Simulation summary

| formula | symmetry | system | functional | work function [eV] |
|---|---|---|---|---|
| Th2Pd2In | P4/mbm | (100) surface, 7.8 Å film | r²SCAN+D3(BJ)-ATM+SOC | 3.25 |